Calculated properties

C15 LaFe2 [Fd-3m] by r2SCAN → bulk modulus 79 GPa
ZnInBiTe [R3m, rhombohedral] by PET-OMAD-S (machine-learned potential) → bulk modulus 38 GPa
Y₂Ni₂Si [Immm, orthorhombic] by MACE-MPA-0 (machine-learned potential) → bulk modulus 94 GPa
MgZn₂Se₃ [I4̄m2, tetragonal] by PBEsol → bulk modulus 59 GPa
TiMo₃As₈ [Pm, monoclinic] by PET-MAD-S 1.6 (machine-learned potential) → bulk modulus 119 GPa
Ca3Al3Ge2NbO14 [P321], on the lattice of Ca3Al3Si2NbO14 by PBEsol → bulk modulus 122 GPa
Ba₂VO₃H [Immm, orthorhombic] by PBEsol → bulk modulus 103 GPa
KBaBi [F4̄3m, cubic] by PET-MAD-S 1.6+D3(BJ) (machine-learned potential) → bulk modulus 19 GPa
delafossite ScCuO₂ [R3̄m, rhombohedral] by r2SCAN → bulk modulus 149 GPa
Ti₅NbCo₆ [Immm, orthorhombic] by PBEsol → bulk modulus 200 GPa
Pd5Ga [Pmmn] by r2SCAN → bulk modulus 181 GPa
LaY₂O₄I [P4/mmm, tetragonal] by BEEF-vdW → bulk modulus 58 GPa
Zr₇Mo [P4/mmm, tetragonal] by PET-OMAD-S (machine-learned potential) → bulk modulus 92 GPa
YTiCu₆ [Pmm2, orthorhombic] by SevenNet-l3i5 (machine-learned potential) → bulk modulus 101 GPa
Mn2FePt2CoAl2 [P-4m2] by PBEsol → bulk modulus 208 GPa
Ca₄PSe₂Cl [I4/mmm, tetragonal] by r2SCAN → bulk modulus 47 GPa
Hf₂VTe₆ [C2/m, monoclinic] by r2SCAN+D3(BJ) → bulk modulus 26 GPa
Te₂AsPCl₂ [Cm, monoclinic] by rVV10 → bulk modulus 34 GPa
Rb₂CaMgBi₂ [P4̄m2, tetragonal] by optB88-vdW → bulk modulus 20 GPa
TiBi₂Sb [Cmc2₁, orthorhombic] by PBEsol → bulk modulus 73 GPa
Rh₅Pt [P6̄2m, hexagonal] by PBEsol → bulk modulus 292 GPa
B₂NP [Pmn2₁, orthorhombic] by PET-OMAD-S (machine-learned potential) → bulk modulus 220 GPa
Pr₂MnIr₂ [C2/m, monoclinic] by PET-OMat-S (machine-learned potential) → bulk modulus 97 GPa
Ta₆C₃N [R3, rhombohedral] by PET-MAD-S 1.6 (machine-learned potential) → bulk modulus 235 GPa